At the r2SCAN (CP2K, relaxed, arrangements: 3) level, Si hopping along O-Si⁴⁺-O in amorphous SiO2, model A (around 30: Si-O-Si 127° and 132°) shows an energy change in the hop of 1.25 eV.
At the HSE06 (VASP, on relaxed structures, arrangements: 3) level, the O–Si(IV)–O diffusion step for gallium at the model E interface between Si(110) and SiO2 (around site 30, Si–O–Si angles of 169° and 150°) in a cell carrying charge +1 shows a formation energy relative to the atom in crystalline Si and a host with the same charge of 2.21 eV.
According to r2SCAN (CP2K, relaxed, arrangements: 3), S hopping along Si⁰-Si³⁺-O at a Si(111)/SiO2 interface, model E (entry 33: Si-Si 2.43 Å, Si-O-Si 131°) has an energy change in the hop of 3.90 eV.
According to LDA (CP2K, on a learned potential's structure, mesh ang: 28, transmission mesh ang: 130), a Σ5(210) grain boundary in Cu with its tight atom taken out has a specific resistance of 0.143 fΩ m².